Calculations on KYO2 (space group R-3m) with G0W0@r2SCAN, before the exciton yield a calculated band gap by G0W0, before the exciton of 6.51 eV.